Calculated properties

We ran rVV10 on a substitutional Cl atom (ClI) (site 3 of 4) in elemental iodine (I) (C2, monoclinic) (1-in-24 replacement) and found that its b-axis lattice constant is 4.460 Å.